When monoclinic Sr3Ge2N2 (P21/m, no. 11) is calculated with HSE06 + SOC, the intrinsic electron or hole concentration at 300 K is 3.6e+21 per cm³, the intrinsic electron or hole concentration at 600 K is 3.6e+21 per cm³ and the intrinsic electron or hole concentration at 900 K is 3.6e+21 per cm³.
When monoclinic ordered Bi2Te1.5Se1.5 (Cm, no. 8) is calculated with r2SCAN + SOC (remark: The undoped crystal's own electrons and holes change the coefficient by 10 μV/K or more up to 10¹⁸ per cm³ at 300 K, up to 10¹⁹ at 600 K and up to 10²⁰ at 900 K, and the second set's often at heavier doping and lower temperature too. Those values, of which some even have their sign reversed, hang on the gap, and on giving electrons and holes the same relaxation time. r2SCAN usually makes a gap too narrow. HSE06 gives these bands a gap of 0.21 eV), the intrinsic electron or hole concentration at 300 K is 3.1e+17 per cm³, the intrinsic electron or hole concentration at 600 K is 6.3e+18 per cm³ and the intrinsic electron or hole concentration at 900 K is 2.3e+19 per cm³.
We ran r2SCAN + SOC on monoclinic ordered In0.75Ga0.25N (Cm, no. 8) (remark: The undoped crystal's own electrons and holes change the coefficient by 10 μV/K or more up to 10¹⁹ per cm³ at 600 K and up to 10²⁰ at 900 K, and the second set's often at heavier doping and lower temperature too. Those values, of which some even have their sign reversed, hang on the gap, and on giving electrons and holes the same relaxation time. r2SCAN usually makes a gap too narrow. HSE06 gives these bands a gap of 1.02 eV) and found that its intrinsic electron or hole concentration at 300 K is 5.9e+15 per cm³, its intrinsic electron or hole concentration at 600 K is 5.3e+17 per cm³ and its intrinsic electron or hole concentration at 900 K is 3.1e+18 per cm³.
We ran HSE06 + SOC on BiCuPtS3 (P212121) and found that its intrinsic electron or hole concentration at 600 K is 1.3e+16 per cm³ and its intrinsic electron or hole concentration at 900 K is 7.1e+17 per cm³.
When antiperovskite Sc3TlC is calculated with HSE06 + SOC, the intrinsic electron or hole concentration at 300 K is 4e+19 per cm³, the intrinsic electron or hole concentration at 600 K is 8.5e+19 per cm³ and the intrinsic electron or hole concentration at 900 K is 1.6e+20 per cm³.
We ran r2SCAN + SOC on AgGaTeS (Cc) (remark: The undoped crystal's own electrons and holes change the coefficient by 10 μV/K or more up to 10¹⁸ per cm³ at 900 K, and the second set's often at heavier doping and lower temperature too. Those values hang on the gap, and on giving electrons and holes the same relaxation time. r2SCAN usually makes a gap too narrow. HSE06 gives these bands a gap of 1.58 eV) and found that its intrinsic electron or hole concentration at 600 K is 4.2e+14 per cm³ and its intrinsic electron or hole concentration at 900 K is 3.4e+16 per cm³.
When monoclinic In2S5 (Cc, no. 9) is calculated with r2SCAN + SOC, the intrinsic electron or hole concentration at 900 K is 1.6e+16 per cm³.
We ran HSE06 + SOC on orthorhombic TaNiAs (Pnma, no. 62) and found that its intrinsic electron or hole concentration at 300 K is 6.5e+19 per cm³, its intrinsic electron or hole concentration at 600 K is 1.3e+20 per cm³ and its intrinsic electron or hole concentration at 900 K is 2.4e+20 per cm³.